{"compound": "amorphous InGaZnO4 (cooled at 270 K/ps)", "system": "O atom (bonded to 1 Ga and 2 Zn; 3.33 Å from the defect) at an O vacancy holding one H (charge +1; as H on metal; the missing O was bonded to 1 In, 1 Ga and 2 Zn; nearest metals Ga at 1.9 Å, In at 2.2 Å, Zn at 2.3 Å, Zn at 2.5 Å and Zn at 3.6 Å)", "method": "LAK on r²SCAN geometries", "remark": "such values missed their lab check; a learned potential made the glass; includes a lasting rearrangement of the glass", "electric quadrupole coupling constant C_Q of the O-17 nucleus [MHz]": 4.75}